Simulation summary

Calculations on SmPS4 (I41/acd, No. 142) with r2SCAN meta-GGA yield an electron occupation of the 5d subshell per samarium atom of 1.7, an electron occupation of the 3p subshell per phosphorus atom of 2.8, an electron occupation of the 3p subshell per sulfur atom of 4.6 and a centre of gravity of the occupied S 3p states with respect to the top of the valence band of -2.19 eV.